With hybrid DFT (HSE06), we obtain for a pair made of a substitutional O impurity at the N site and a missing B atom in h-BN (q = -2, C2, experimental lattice constants) a mean O–B distance (defect O to 2 B neighbours) of 1.373 Å.